First-principles data

Task: estimate the r2SCAN meta-GGA result for germanium replacing carbon at the Shockley partial of 90° character in carbon (#227) (Burgers vector 1/6⟨112⟩, line along ⟨110⟩, glide plane (111), core structure: glide set, with the double-period reconstruction, one defect per 10.1 Å of line).
Answer: nearest-neighbor distance of Ge in bulk, q = 0 1.77 Å, Löwdin partial charge of Ge in the bulk for the 0 charge state 1.05 e and defect-induced volume change upon relaxation in the bulk, charge 0 11.0 Å3

Task: estimate the r2SCAN meta-GGA result for an interstitial Ge in porous organosilicate glass (SiCOH) (methyl:Si ratio 2:3) (q = +2, ensemble mean over amorphous models, lowest-energy site in each) (remark: this method missed its lab check; the glass is a bond-switching model).
Answer: dNN of Ge 2.04 Å

Q: What does r2SCAN meta-GGA give for Ge on Si's site at the Si core of the basal 90° Shockley partial in SiC (P63mc) (4H polytype, Burgers vector 1/3⟨1-100⟩, line along ⟨11-20⟩, glide plane (0001), core structure: glide set, with the single-period reconstruction, one defect per 12.3 Å of line)?
A: The shortest bond length of Ge at the dislocation core in the 0 charge state is 1.93 Å, the net atomic charge of Ge at the dislocation core from Löwdin population analysis, charge state 0 is 0.56 e, the core-centre distance of the minimum-energy site, charge 0 is 1.3 Å and the percentage excess in Voronoi volume, in the pristine core, at its preferred site in charge state 0 is 13.2 %.